With r2SCAN+rVV10, we obtain for BaHSBr in R3m a lowest zone-centre optical mode frequency of 33 cm^-1, a maximum zone-center phonon frequency with LO-TO splitting of 2750 cm^-1 and a mean infrared-active phonon frequency of 46 cm^-1.

Calculations on TlLuW2O8 in P-3m1 with r2SCAN+rVV10 yield a total magnetic moment per atom of 0.00 Bohr magnetons per atom.

Calculations on Y2Cu2In in P4/mbm with r²SCAN yield a transport spin polarisation P_t (negative for minority spin) of 0.0 %.

With r2SCAN+rVV10, we obtain for ordered Cs0.5Li0.5ReO4 in P-3 a density of 5.15 g/cc and a crystal binding energy relative to isolated atoms of 5.45 eV per atom.

Calculations on MgAg6Sn in P-6m2 with r²SCAN yield an α_sol (flat surface) of 19 %, a −ε′/ε″ (633 nm) of 1.41, a 633 nm reflectivity of 78 %, a daylight transmittance at a film thickness of 10 nm of 32 %, a reflectance contrast between polarisations at 633 nm of 4 points and a middle principal plasma frequency normalised by the highest of 0.91.

Calculations on Ca2InN in Cmcm with r²SCAN yield a density of 3.95 g/cc, an energy above the convex hull of competing phases of -21 meV per atom, a crystal binding energy relative to isolated atoms of 3.68 eV per atom and an electronic DOS g(E_F) of 0.28 per eV per atom. As measured, Ca2InN (orthorhombic) has a density of 3.915 g/cm³ (single crystal, 160 K, X-ray density from lattice parameters).

Calculations on Zn3PoBr4 in P1 with HSE06 yield a calculated band-gap energy of 3.14 eV.

With r²SCAN, we obtain for YCuAsI in P-3m1 (remark: without LO-TO splitting) a highest optical phonon frequency at Γ of 231 cm^-1.